DFT results

4H-silicon carbide (P63mc), complex of a carbon self-interstitial and a titanium-for-silicon substitution, 4H polytype, charge -1, spin 1/2, on the quasi-cubic site of Si, about Cs symmetry, nucleus: C with 1 C at 1.38 Å, 2 Si at 1.80 to 1.81 Å and 1 Ti at 2.08 Å, 1.38 Å from the atom with the most spin
functional: PBEsol on HSE06 geometries
¹³C isotropic hyperfine parameter a_iso: -10.6 MHz
¹³C anisotropic hyperfine parameter b (A∥ = a + 2b): 7.85 MHz
∫(ρ↑ − ρ↓) dV over the atom's Voronoi cell: 0.074 electrons

diamond (carbon), substitutional antimony, charge 0, spin 1/2, about C3v symmetry, nucleus: C with 4 C at 1.54 Å, 4.65 Å from the atom with the most spin, mean of 3 alike
functional: HSE06
remark: the cell is far too small for this state
¹³C isotropic hyperfine parameter a_iso: 35.7 MHz
¹³C anisotropic hyperfine parameter b (A∥ = a + 2b): 0.20 MHz
∫(ρ↑ − ρ↓) dV over the atom's Voronoi cell: 0.006 electrons
l = 0 projected spin population in the atom's PAW sphere: 0.004 electrons